| Crystal | Case | Theory | Remark | Result |
|---|---|---|---|---|
| amorphous WO3 with 4.1 OH per nm² (a model of tungsten's native oxide) | MoCl5 adsorbed on a full inhibitor layer of acetic acid (bound by AcOH + OH* → C2H3O2* + H2O; 3.4 per nm²), 1.46 nm² cell | transition-state theory on r²SCAN+rVV10 | not checked against measurements; one patch of a glass that a learned potential made; with estimated vibrations | Arrhenius activation energy of molecular desorption (400 °C) 1.01 eV; log10 of the prefactor of molecular desorption in s⁻¹ (400 °C) 18.2; log10 of the rate constant of molecular desorption in s⁻¹ (250 °C) 8.5; log10 of the rate constant of molecular desorption in s⁻¹ (400 °C) 10.6; log10 of the rate constant of molecular desorption in s⁻¹ (550 °C) 12.0 |
| bare Ru(0001) | reaction Ru(tmm)(CO)3 → C7H5O3Ru* + H* (by C-H scission; Ru(tmm)(CO)3 = tricarbonyl(trimethylenemethane)ruthenium) at a full inhibitor layer of octylphosphonic acid (bound by OctPO3H2 → PC8H18O3* + ½ H2; 5.7 per nm²), less one molecule per cell,, 1.57 nm² cell, gas at 10 Pa | transition-state theory on optB88-vdW//r²SCAN+rVV10 | not checked against measurements; from a constrained structure, not a true saddle; the reference layer relaxed to a lower form; with estimated vibrations | Arrhenius activation energy of the reaction from the adsorbed state (250 °C) 3.76 eV; log10 of the rate constant of the reaction from the adsorbed state in s⁻¹ (250 °C) -23.8; log10 of the reaction probability per collision (250 °C) -34.3 |